DFT results

Formula, Symmetry, Case, Method, Average transverse strain [%]
Hg4SrAs2, R-3m, -1.6% uniaxial strain along [11-20], r2SCAN meta-GGA, 0.719